Calculated properties

Crystal & Space group & System & Method & Density of states N(E) averaged over approximately EF ± 0.4 eV [states/eV per atom] \\
\hline
NiSb4SnZr10 & C2, No. 5 & neutral Sn_Zr center (6-fold site), cell size N_atoms = 32 & HISS & 0.560 \\